PBEsol gives the band of the umbrella of CH3 bonded to N (4 modes per cell) at the reacting site after the step O-Mo(NMe2)3* → O-MoH(NMe2)2* + MeN=CH2 (earlier: Mo(NMe2)4 binds at O-H and loses NMe2 as HNMe2) on low-cristobalite SiO$_2$(101) (single-silanol coverage: 4.9 nm⁻²) (in-plane cell area of 1.6 nm²) (remark: not checked against measurements; the product may have lower forms) an IR intensity per cell with the field normal to the surface of 2.3 km/mol.